Calculated properties

C<sub>14</sub>H<sub>24</sub>Cu<sub>2</sub>O<sub>18</sub> [No. 2] was studied in r²SCAN+rVV10, where its bulk modulus equals 23 GPa.

SrPt<sub>2</sub>CuSi<sub>2</sub> [No. 164] was studied in r²SCAN, where its bulk modulus equals 112 GPa.

Ir<sub>4</sub>Ge<sub>5</sub> [No. 11] was studied in r²SCAN, where its bulk modulus equals 183 GPa.

CoNi<sub>2</sub> [No. 62] was studied in r²SCAN, where its bulk modulus equals 223 GPa.

Mg<sub>8</sub>Pt<sub>2</sub>In [No. 12] was studied in r²SCAN, where its bulk modulus equals 50 GPa.

Sc<sub>2</sub>CoNi<sub>3</sub>Si<sub>4</sub> [No. 115] was studied in r²SCAN, where its bulk modulus equals 158 GPa.

Fe3AuO [Cmcm] was studied in r²SCAN, where its bulk modulus equals 161 GPa.

C<sub>10</sub>H<sub>15</sub>Br<sub>2</sub>N<sub>3</sub>Zn [No. 2] was studied in r²SCAN+rVV10, where its bulk modulus equals 11 GPa.

Within r²SCAN, ordered Sr<sub>0.5</sub>Ca<sub>0.5</sub>PdGa<sub>2</sub> [No. 38] is found to have a bulk modulus of 55 GPa.

ordered PbZr<sub>0.25</sub>Ti<sub>0.75</sub>O<sub>3</sub> [No. 107] was studied in r²SCAN, where its bulk modulus equals 81 GPa.

Within r²SCAN, ordered BaZr<sub>0.5</sub>Ti<sub>0.5</sub>N<sub>2</sub> [No. 99] is found to have a bulk modulus of 108 GPa.

Y<sub>2</sub>Rh<sub>3</sub>Ge [No. 166] was studied in r²SCAN, where its bulk modulus equals 148 GPa.

GaCr<sub>3</sub>TiSe<sub>8</sub> [No. 160] was studied in r²SCAN, where its bulk modulus equals 57 GPa.

Within r²SCAN, HfCoRuIn [No. 216] is found to have a bulk modulus of 161 GPa.

Within r²SCAN, Ti2CSe [P63/mmc] is found to have a bulk modulus of 172 GPa.

MgHg<sub>2</sub>S<sub>3</sub> [No. 36] was studied in r²SCAN+rVV10, where its bulk modulus equals 61 GPa.